According to transition-state theory on PBEsol with r2SCAN+rVV10's prefactor, a single Ru adatom on the W(110) surface whose outermost layer is one-quarter Ge (remark: not checked against measurements; the added element's arrangement is assumed) has a rate constant k_hop(25 °C) per path, easiest direction of 0.0039 s⁻¹, a rate constant k_hop(100 °C) per path, easiest direction of 3.5 s⁻¹, a rate constant k_hop(250 °C) per path, easiest direction of 8200 s⁻¹ and a rate constant k_hop(400 °C) per path, easiest direction of 610000 s⁻¹.
At the transition-state theory on PBEsol with r2SCAN+rVV10's prefactor level, a single Na adatom on Cu(100) (remark: the same calculation in r2SCAN+rVV10 missed its lab check on barriers) shows a rate constant k_hop(25 °C) per path, easiest direction of 7.4e+10 s⁻¹.
At the transition-state theory on RPBE with r2SCAN+rVV10's prefactor level, a single Cu atom adsorbed on Ru(0001) (remark: the same calculation in r2SCAN+rVV10 missed its lab check on barriers) shows a rate constant k_hop(25 °C) per path, easiest direction of 3.9e+10 s⁻¹ and a rate constant k_hop(100 °C) per path, easiest direction of 8.7e+10 s⁻¹.
According to transition-state theory on PBEsol with r2SCAN+rVV10's prefactor, an isolated Ru adatom on one Pd layer pseudomorphic with Mo(110) (remark: not checked against measurements; the added element's arrangement is assumed) has a rate constant k_hop(25 °C) per path, easiest direction of 350 s⁻¹, a rate constant k_hop(100 °C) per path, easiest direction of 35000 s⁻¹, a rate constant k_hop(250 °C) per path, easiest direction of 6.5e+06 s⁻¹ and a rate constant k_hop(400 °C) per path, easiest direction of 1.2e+08 s⁻¹.
At the transition-state theory on PBEsol level, a single Ru adatom on Rh(111) under 3% of biaxial compression (remark: not checked against measurements) shows a rate constant k_hop(25 °C) per path, easiest direction of 8.6e+09 s⁻¹, a rate constant k_hop(100 °C) per path, easiest direction of 2.6e+10 s⁻¹ and a rate constant k_hop(250 °C) per path, easiest direction of 9.2e+10 s⁻¹.
At the transition-state theory on RPBE level, a single Cu adatom on Co(0001) with Ge in a quarter of its top layer (remark: not checked against measurements; the added element's arrangement is assumed) shows a rate constant k_hop(25 °C) per path, easiest direction of 2.3e+07 s⁻¹, a rate constant k_hop(100 °C) per path, easiest direction of 2.1e+08 s⁻¹, a rate constant k_hop(250 °C) per path, easiest direction of 2.7e+09 s⁻¹ and a rate constant k_hop(400 °C) per path, easiest direction of 1.1e+10 s⁻¹.